First-principles data

Formula	Space group	System	Method	Remark	O 1s EB(defective) − EB(pristine) in the initial-state picture for an atom 4.5 Å from the defect centre [eV]
monoclinic hafnium(IV) oxide	P2_1/c, No. 14	oxygen-site tellurium (Te_O), charge 0, on the O site with 3 Hf at 2.04 to 2.14 Å	r²SCAN	such values missed their lab check	0.23